Simulation summary

We ran r²SCAN on NaLiCdO2 in P3m1, #156 (biaxial ε_∥ = -3%, (11-20) plane) and found that its strain normal to the (11-20) plane is 2.390 %.

We ran HSE12 on IrRhPt10 in C2/m, #12 ((001) in-plane biaxial strain of +4.5%, no out-of-plane cell relaxation) and found that its density of states within about 0.4 eV of the Fermi level is 1.052 states/eV per atom, its energy relative to the unstrained cell is 97.28 meV/atom and its mean in-plane stress, positive in tension is 20.35 GPa.

We ran r²SCAN on BaYAgSe3 in Cmcm and found that its lowest optical phonon at the zone centre (negative if imaginary) is 46.44 cm⁻¹, its mean lattice thermal conductivity at 300 K is 1.487 W/(m K) and its mean lattice thermal conductivity at 300 K with a single isotope of each element is 1.495 W/(m K).

We ran GGA-PBEsol on Cs2K3NaH4Cl2 in C2, #5 (remark: without LO-TO splitting) and found that its highest zone-center phonon frequency is 933 cm-1.

We ran SCAN+rVV10 on CdHg3ZnSe5 in R3m, #160 and found that its formation energy is -0.4 eV/atom.

When RbPbH2 in C2, #5 is calculated with HSE, the volume is 31 Å³/atom.

We ran GGA-PBEsol on Sc2MnFeAu8 in I4/mmm and found that its bulk modulus is 147 GPa.

When Cr2Ni in Fmmm, #69 is calculated with AM05, the lowest optical phonon at the zone centre (negative if imaginary) is 90.70 cm⁻¹.

We ran LDA on Ga3AlP4 in Amm2, #38 (keeping the Ga3AlAs4 lattice) and found that its computed smallest direct gap is 1.009 eV.

When InVO4 in Cmcm is calculated with LDA, the computed band gap is 3.1 eV.

When PdTe2Se3 in Pm, #6 is calculated with HISS+SOC, the volume is 25 Å³/atom.

When Mg2ZnN2 in I4/mmm, #139 (biaxial ε_∥ = -2.4%, (100) plane) is calculated with SevenNet-l3i5+D3(BJ) (machine-learned potential), the volume is 11 Å³/atom.